Calculated properties

Task: estimate the ωB97M-V//r²SCAN+rVV10 result for the reaction [C4H9S]* + HfCl4 → Cl* + [C4H9S]HfCl3 at a full inhibitor layer of butanethiol (bound by BuSH + OH* → C4H9S* + H2O; 3.8 per nm²), less one molecule per cell, on hydroxylated monoclinic HfO2(-111), with 2.3 terminal OH and 2.3 bridging OH per nm² (1.31 nm² cell) (remark: not checked against measurements).
Answer: reaction energy from the separated reactants to the separated products 0.69 eV